{"formula": "Bi1 Hf1 Rh1", "sg": "F-43m", "case": "in the HfRhSb lattice", "xc": "GGA-PBEsol", "calculated band gap [eV]": 0.73}
{"formula": "Br2 Ca1 Cl4 Sb1 Tl1", "sg": "C2", "case": "-1.5% uniaxial strain parallel to [001]", "xc": "r²SCAN", "longest distance from Sb to its first shell of neighbours [Å]": 2.822, "mean transverse strain [%]": 0.373}
{"formula": "Au1 Hf1 Ti1", "sg": "P4/nmm", "xc": "r2SCAN+SOC", "density of states within about 0.2 eV of the Fermi level [states/eV per atom]": 0.392}
{"formula": "As4 Ga3 In1", "sg": "Amm2", "xc": "MS-B86bl", "calculated band gap [eV]": 0.16, "measured": "In0.25Ga0.75As (alloy, F-43m): band gap 1.18 eV (film, strained on GaAs, optical measurement)"}